We ran r2SCAN-L on the tantalum tungsten carbide TaWC (P-3m1, trigonal) and found that its density of states within about 0.4 eV of the Fermi level is 0.352 states/eV per atom.
We ran MS-PBEl on Ni-site Zn (Zn_Ni) in Ti₄NiCu intermetallic (P4/mmm, tetragonal) (1/4 substitution) and found that its density of states within about 0.4 eV of the Fermi level is 0.750 states/eV per atom.
When Ga substituting for Sn in Rh3Sn (I4/mmm) (1 in 8) is calculated with DFT (PBEsol), the density of states within about 0.4 eV of the Fermi level is 1.054 states/eV per atom.
We ran DFT (r2SCAN) on Si-site Sn (Sn_Si) in Ti₈Si₂C₃N₃ (P-3m1, trigonal) (dopant: Sn, 25%) and found that its density of states within about 0.4 eV of the Fermi level is 0.324 states/eV per atom.
When Se-site P (P_Se) (next to 3 Pd) in a sheet of palladium tin selenide PdSnSe₃ (1/12 substitution) is calculated with DFT (r2SCAN) (remark: doubtful: the average over energy may be far from the value at the Fermi level itself, and can even change the other way), the density of states within about 0.4 eV of the Fermi level is 0.334 states/eV per atom.
We ran DFT (PBEsol) on Au substituting for Cu (site 3 of 4) in Rh2PdCu9 (P4/mmm) (1 in 36) and found that its density of states within about 0.4 eV of the Fermi level is 0.735 states/eV per atom.
We ran r2SCAN+rVV10 on a neutral Sb-on-Pd antisite (Sb_Pd) in lanthanum palladium nickel antimonide LaPdNiSb₂ (P4/nmm, tetragonal) (30-atom simulation cell) and found that its density of states within about 0.4 eV of the Fermi level is 0.403 states/eV per atom.
We ran HSEsol on a neutral Y-on-Sc antisite (Y_Sc) in Y₃Sc₂ intermetallic (R-3m, rhombohedral) (35-atom simulation cell) and found that its density of states within about 0.4 eV of the Fermi level is 1.310 states/eV per atom.